We ran r2SCAN+rVV10 on rev-vdW-DF2 geometries on an ordered monolayer of the carboxylic acid C7H5F9O2 (R-COOH → RCOO* + ½ H2, R = 1H,1H,2H,2H-perfluorohexyl) on bare Rh(111) (2.3 molecules per nm², 1 per cell) (remark: this kind of calculation missed its lab check; such changes were mostly too negative) and found that its work-function modification Δϕ due to the coating is -0.70 eV.
We ran HSE06 hybrid DFT on the H interstitial adjacent to a substitutional Ge impurity at the Y site in cubic Y2O3 in No. 206 (charge +1, spin 1/2, on the Y site with 6 O at a mean 2.28 Å, about C1 symmetry, nucleus: Ge with 3 O at 1.81 to 1.85 Å, part of the defect and with the most spin) (remark: this charge is never the stable one; the isotropic part lacks core polarization) and found that its germanium-73 hyperfine tensor eigenvalue closest to zero is -588 MHz, its ⁷³Ge A-tensor principal component (second largest in magnitude) is -589 MHz and its ⁷³Ge A-tensor eigenvalue of largest magnitude is -643 MHz.
When a T-phase (P42/nmc) HfO2 (112) film with 10 layers of metal ions and vacuum on both sides (indices defined for lattice constants 3.6, 3.6, 5.2 Å, nothing adsorbed) is calculated with PBEsol on r2SCAN+rVV10 geometries (remark: not checked against measurements; it may have no barrier to the lower form; only metastable), the surface energy per unit area (mean of both faces) is 1.62 J m⁻² and the ΔE vs. bulk monoclinic (P21/c) is 502.9 meV per cation.
We ran rev-vdW-DF2//r2SCAN+rVV10 on acetic acid adsorbed on GaN(0001), with H on three in four of the top Ga atoms (intact molecule, surface coverage 0.95 nm^-2) (remark: not checked against measurements; the slab has an unscreened polarization field; at best metastable, as a reacted form is lower in r2SCAN+rVV10) and found that its adsorption energy, defined as E(adsorbate/surface) − E(surface) − E(free adsorbate) is -1.40 eV.
We ran r2SCAN meta-GGA on a Ga atom (bonded to 5 O; to 4 O without the defect; 3.56 Å from the defect) at interstitial H (charge -1; as H on metal; nearest metals Ga at 1.5 Å, In at 2.2 Å, Ga at 2.7 Å, Ga at 3.1 Å and Ga at 3.2 Å) in In-Ga-O in the amorphous phase (In:Ga at. ratio 1:5) (remark: not checked against measurements; a learned potential made the glass; usually not the lowest form at this charge; without the cell's charged background, about 0.2 eV higher per unit of positive charge; with the core hole its sign may differ) and found that its initial-state ΔBE(Ga 1s) vs. the Ga mean in the defect-free film is -0.39 eV and its Ga 1s BE shift (initial state only, same atom, defective minus pristine) is -0.64 eV.
When hydroxylated α-Al2O3(1-102), with 4.1 terminal OH and 4.1 bridging OH per nm², after adsorbing 4.9 HF per nm² (lateral cell area of 1.22 nm²) is calculated with r2SCAN+rVV10 (remark: from a provisional projection; the starting surface has a lower form), the initial-state average ICOHP of the back bonds to O left unbroken, for surface Al that gains 1 added F neighbours is -4.76 eV and the avg. ICOHP (Al–O back bonds, intact), after modification, surface Al bound to 1 added F is -4.43 eV.
When a C atom (bonded to H and 2 C, and to Mo of the surface; C-C 1.43 to 1.45 Å, C-surface Mo 2.58 Å; one of 2 alike) of intact adsorbed benzotriazole on pristine Mo(110) (surface coverage 0.89 nm⁻²) is calculated with r2SCAN ΔSCF on r2SCAN+rVV10 geometries (remark: not checked against measurements), the core-level C 1s binding-energy shift (relative to C bonded to H and 2 C in gaseous benzotriazole, a mean over 2 such atoms, after adding the adsorbate-free surface's work function) is -1.32 eV, the initial-state part of the C 1s shift (relative to C bonded to H and 2 C in gaseous benzotriazole, a mean over 2 such atoms, after adding the adsorbate-free surface's work function) is 1.48 eV and the final-state (screening) part of the C 1s shift (relative to C bonded to H and 2 C in gaseous benzotriazole, a mean over 2 such atoms, after adding the adsorbate-free surface's work function) is -2.80 eV.
We ran transition-state theory on r2SCAN+rVV10 on the reaction O-V(NEtMe)3* → O-VH(NEtMe)2* + MeN=CHMe (β-hydride elimination; following O-H* + V(NEtMe)4 → O-V(NEtMe)3* + HNEtMe; the grafted V is bonded to one O of the surface) on α-cristobalite SiO2(101) with 4.9 single silanols per nm² (1.63 nm² cell) (remark: not checked against measurements; the products lie above the transition state) and found that its common logarithm of the reaction rate constant over the barrier (s⁻¹) at T = 100 °C is -10.5, its common logarithm of the reaction rate constant over the barrier (s⁻¹) at T = 200 °C is -5.7, its common logarithm of the reaction rate constant over the barrier (s⁻¹) at T = 300 °C is -2.5 and its common logarithm of the reaction rate constant over the barrier (s⁻¹) at T = 400 °C is -0.3.